First-principles data

PBEsol on r2SCAN geometries gives an extra Au atom in amorphous Ni50Zr50 (relaxed from the largest voids, mean over sites) (remark: not checked against measurements; a learned potential made the glass) a heat of solution relative to bulk Au of -0.60 eV.
RPBE on rescaled r2SCAN geometries predicts that nitrogen trapped by the ruthenium vacancy in Al3Ru2 (space group I4/mmm) (N uptake from NH3 with H2 evolution, at a site bordered by 5 Al, counting the cost of creating the vacancy by moving one Ru to its elemental phase) (remark: not checked against measurements) has an E_sol (no ZPE) of 2.93 eV and a zero-point-corrected dissolution energy (zero-point term from r²SCAN) of 2.53 eV.
r2SCAN+rVV10 predicts that one Cl2 molecule in organosilicate glass (SiCOH) with CH2 as a quarter of its bridges (modelled as Si32C16O48H32) (at one cell's lowest site, centred 3.21 Å from the nearest atom of the undisturbed glass, closest contact Cl to O 2.70 Å) (remark: not checked against measurements; the glass is a bond-switching model; for the intact gas, which may also react with the glass) has a ΔE_sol (free gas → dissolved state, negative if exothermic) of -0.60 eV and a ZPE term in the dissolution energy of 0.02 eV.
PBEsol on r2SCAN geometries predicts that magnesium interstitial in amorphous TaN (relaxed from the largest voids, site-averaged) (remark: not checked against measurements; a learned potential made the glass; the glass settled further at some sites) has a heat of solution relative to bulk Mg of 0.06 eV.
r²SCAN gives an Al-for-Ta substitution in NTa2 (space group P-31m) (remark: not checked against measurements) a heat of solution of aluminum (references: bulk Al and bulk Ta) of 1.38 eV.
rev-vdW-DF2 on r2SCAN+rVV10 geometries gives one H2 molecule in amorphous HfSiO4 (at one cell's lowest site, centred 2.56 Å from the nearest atom of the undisturbed glass, closest contact H to O 2.45 Å) (remark: not checked against measurements; a learned potential made the glass) a ΔE_sol (free gas → dissolved state, negative if exothermic) of -0.20 eV.
optB86b-vdW on r2SCAN geometries predicts that a substitutional Ni atom in Rh (space group Fm-3m) (remark: not checked against measurements) has a heat of solution of Ni from bulk nickel of 0.26 eV.
optB86b-vdW on r2SCAN geometries gives a Cu-for-C substitution in AlCTa2 (space group P6_3/mmc) (remark: not checked against measurements) a solution energy of Cu relative to bulk Cu and diamond of 5.00 eV.
PBEsol on r2SCAN geometries predicts that a Ge-for-Si substitution in Si2Ta (space group P6_222) (chemical-potential range limited by precipitation of the pure elements or by vacancies forming spontaneously, without other compounds as competing phases) (remark: not checked against measurements) has an E_sol(Ge), Ta-rich, μ_Ge = E_bulk(Ge) of -0.37 eV and an E_sol(Ge), Si-rich, μ_Ge = E_bulk(Ge) of 0.50 eV.
PBEsol on rescaled r2SCAN geometries gives boron trapped by the aluminum vacancy in AlCo (space group Pm-3m) (B coordinated by 8 Co and 6 Al, vacancy formation energy included, B from B2H6 releasing H2, removed Al referenced to elemental Al) (remark: not checked against measurements; run without spin, though r2SCAN would give the crystal moments) an E_sol (no ZPE) of 1.97 eV and a zero-point-corrected dissolution energy (zero-point term from r²SCAN) of 1.57 eV.
PBEsol on rescaled r2SCAN geometries predicts that I trapped at a vacancy in W (space group Im-3m) (I next to 14 W, including the vacancy's formation, I taken from HI with release of H2) (remark: not checked against measurements) has an E_sol (no ZPE) of 4.38 eV and a zero-point-corrected dissolution energy (zero-point term from r²SCAN) of 4.40 eV.
RPBE on rescaled r2SCAN geometries gives the C interstitial in Al3Sc (space group Pm-3m) (C at the most stable site, with 4 Al and 2 Sc neighbors, relative to diamond) (remark: not checked against measurements) an E_sol (no ZPE) of 0.96 eV.